DFT results

Mg2CaBa3 [P4/mmm] by PET-OMat-S (machine-learned potential) → Voigt–Reuss–Hill shear modulus 6.87 GPa, Hill-averaged Young's modulus 17.31 GPa, single-crystal elastic constant C11 17.76 GPa, single-crystal elastic constant C12 9.30 GPa, single-crystal elastic constant C13 10.32 GPa, single-crystal elastic constant C33 13.42 GPa
TlBeBr3 [C2/m] by PET-MAD-S 1.6 (machine-learned potential) → Voigt–Reuss–Hill shear modulus 6.37 GPa, Hill-averaged Young's modulus 16.24 GPa, ν_VRH 0.275, polycrystalline longitudinal sound velocity 2.017 km/s, aggregate shear-wave velocity VS 1.124 km/s, Debye temperature from elastic constants 120.1 K
Ni6Nb2Ta5 [R-3m] by PET-OMat-S (machine-learned potential) → Voigt–Reuss–Hill shear modulus 83.70 GPa, Hill-averaged Young's modulus 220.0 GPa, single-crystal elastic constant C11 310.8 GPa, single-crystal elastic constant C12 142.2 GPa, single-crystal elastic constant C13 136.4 GPa, single-crystal elastic constant C33 323.8 GPa
Pb2BeMgAs4 [I-4] by PBEsol → Voigt–Reuss–Hill shear modulus 23.44 GPa, Hill-averaged Young's modulus 61.26 GPa, single-crystal elastic constant C11 69.80 GPa, single-crystal elastic constant C12 43.61 GPa, single-crystal elastic constant C13 42.02 GPa, single-crystal elastic constant C33 81.01 GPa